crystal	space group	system	functional	remark	result
orthorhombic YbCs2BrCl3	Cmmm, orthorhombic	-	GGA-PBEsol	-	cell volume per atom 34.7 Å³/atom
tetragonal KNaAl2Ge2 (potassium sodium aluminum germanide)	P4mm, tetragonal	pressurized to 6 GPa	r²SCAN	-	calculated VBM–CBM gap 0.00 eV
rhombohedral Mg2ScNi9 intermetallic	R-3m, rhombohedral	under biaxial strain of +1% in the (0001) plane	GAM	-	net magnetization 0.24 μB per atom
pyrite PtN2	-	under biaxial strain of +0.8% in the (001) plane	HSE	-	density ρ 13.35 g/cm^3; ⟨d_NN⟩ 1.633 Å; minimum first-shell distance around Pt 2.066 Å; longest Pt bond length in the first coordination shell 2.081 Å; out-of-plane strain normal to (001) -0.186 %
monoclinic LaY3Co2In2 intermetallic	Cm, monoclinic	-	r²SCAN	-	DOS near E_F (about ±0.2 eV) 0.625 states/eV per atom
FeIr8	I4/mmm	+2% biaxial strain in the (001) plane	HSE	-	net magnetization 0.16 μB per atom
L10 HgPd	-	shear strain of +3% between the [100] and [001] directions	LDA	-	DOS near E_F (about ±0.2 eV) 0.265 states/eV per atom; average electron speed at the Fermi level 10.06 10⁵ m/s; energy relative to the unstrained structure 3.891 meV per atom; shear stress 2.425 GPa
orthorhombic RbScGaF7 (rubidium scandium gallium fluoride)	Imma, orthorhombic	-	mBEEF	doubtful	hole eff. mass (directional harmonic avg.) 7.712 m_0
Xe	P63/mmc	-	LDA	-	electron effective mass 0.33 m_0
Bi2AlS4Cl	C2/m	at 1.5 GPa	r²SCAN	-	electron effective mass 0.35 m_0
tetragonal MgCd2ZnTe4 (magnesium cadmium zinc telluride)	P-42m, tetragonal	-	GGA-PBEsol	-	calculated VBM–CBM gap 1.12 eV
tetragonal Pu3Si2 (plutonium silicide)	P4/mbm, tetragonal	-	GGA-PBEsol	-	DOS near E_F (about ±0.2 eV) 3.600 states/eV per atom; DOS spin polarization near E_F 77.10 %; largest atomic spin magnetic moment 4.898 μ_B